* R-stacked bilayer MoSe2 sliding from the AbA BcB to the AbA CaC configuration, vertical pressure Pz = 1 GPa, site labels in bottom-up order, uppercase anions: rev-vdW-DF2 (remark: not checked against measurements) lattice constant set equal to that of the freestanding monolayer 3.294 Å, shift in the vacuum electrostatic potential step, Δ(V_above − V_below) 135.7 mV, switchable 2D sheet polarization (half the size of the change in dipole per area normal to the plane) 0.601 pC/m, 2D elastic tensor component C11 of one layer 115.6 N/m, 2D elastic tensor component C12 of one layer 25.0 N/m
* decomposition step of surface-bound cyclic C(C)CHCHCHCH to cyclic C(C)CCHCHCH plus adsorbed H on Rh(211): harmonic transition-state theory on rev-vdW-DF2 (remark: this method missed its lab check on barriers) log₁₀ of the forward rate constant kf (s⁻¹) at 200 °C 5.4, log₁₀ of the forward rate constant kf (s⁻¹) at 300 °C 6.7, log₁₀ of the forward rate constant kf (s⁻¹) at 400 °C 7.7, log10 of the backward rate constant in site⁻¹ s⁻¹ at 300 °C and unit coverages 7.7
* neutral P atom interacting with a neutral Ti atom in vacuum, lowest-energy state found, with respect to the isolated atoms: scalar-relativistic PBE0 (remark: not checked against measurements) interatomic potential at 0.15 Å 11365.5 eV, interatomic potential at 0.2 Å 6509.6 eV, interatomic potential at 0.25 Å 4145.0 eV, interatomic potential at 0.3 Å 2819.6 eV, interatomic potential at 0.35 Å 1924.3 eV, interatomic potential at 0.4 Å 1352.0 eV
* Ge(100)-(2×1), with one H on each dimer atom, band of the bend of GeH bonded to three Ge (4 modes per cell) at the reacting site after the step Ge-H* + MoO2Cl2 → Ge-MoO2Cl* + HCl, 1.3 nm² cell: rev-vdW-DF2 (remark: not checked against measurements; the product may have lower forms) IR intensity per cell with the field normal to the surface 0.9 km/mol
* gas-phase dissociative ionization e⁻ + TaCl(NMe2) → TaCl⁺ + NMe2 + 2 e⁻: r2SCAN-D4//ωB97X-D3(BJ) (remark: not checked against measurements; a ground state's spin is unsure) thermodynamic threshold (T = 0 K) 11.61 eV
* Cu substituting for Si at the coincidence interface of Si-terminated CoSi2(111) with Ta-terminated WC-type TaN(0001), substituting on the most open Si site, one solute atom per 0.86 nm², matched at 7:12 surface cells, rotated by 10.9°, TaN strained by -2.2% and -2.2%: r2SCAN meta-GGA (remark: not checked against measurements; an idealized interface, with no sites tried inside the TaN) bulk-to-segregation-site energy difference for the solute, substitutional in bulk CoSi2 as reference (negative = exothermic segregation) 0.33 eV
* perovskite-type SrSnO3, orthorhombic Pnma film, (110) epitaxy, isotropic in-plane strain +2%, pseudocubic axes b ≥ a: PBEsol on r2SCAN+rVV10 geometries (remark: this method missed its lab check) optical dielectric constant along the a axis 4.55, ε∞ along b 4.55, ε∞ along c 4.57
* CCCHCHCCO on Mo(111): RPBE//rev-vdW-DF2 (remark: the same calculation in rev-vdW-DF2 missed its lab check) formation energy referenced to gas-phase CH4, H2O and H2 6.85 eV